Crystal; Space group; Case; experimental value; Theory; Result
BeAl2SiO6; C2; -; -; r2SCAN+rVV10; "shear modulus μ 143 GPa; Young's modulus E 351 GPa"
Cu₂SiO₃; No. 15; -; -; HSE06; calculated energy band gap 3.09 eV
HfGeS; No. 129; -; density = 9.09 g/cm³ (tetragonal, X-ray density); revTPSS; "crystal density 9.17 g/cc; DOS at the Fermi level 0.15 per eV per atom"
silicon oxide phosphate; No. 148; -; -; HSE06; calculated minimum direct band gap 7.89 eV
Bi₂CoO₇S; No. 57; -; -; r2SCAN+U+rVV10; "highest magnetic moment on any atom 2.57 Bohr magnetons; μ_0M_s 0.00 T; min(E_non-FM) − EFM -21 meV per magnetic atom"
Se5S; P1; (1-11) surface; -; r2SCAN+rVV10; specific surface energy 0.21 J m-2
InCu₂S₃; No. 9; -; -; r2SCAN; "shear modulus μ 25 GPa; Young's modulus E 67 GPa"
AgAsO₂F₂; No. 65; (010) slab; -; r2SCAN; specific surface energy 0.26 J m-2
AlIn₃SeS₅; No. 144; -; -; HSE06; atomic volume 26.0 A^3/atom
Al₃Y₂La₃O₁₂; No. 230; -; -; PBEsol; formation energy from the elements -3.40 eV/atom
Hf₂B₂O₇; No. 62; H in an interstitial position (Hᵢ); -; r2SCAN; "H binding energy (one added atom) -2.96 eV; V(host + one H atom) − V(host) 5.0 Å^3; change in total magnetization of the cell upon insertion of one H atom 1 Bohr magnetons"
La2Ga4O9; Pbam; start: r²SCAN; -; GW (G₀W₀@r2SCAN); calculated energy band gap 5.19 eV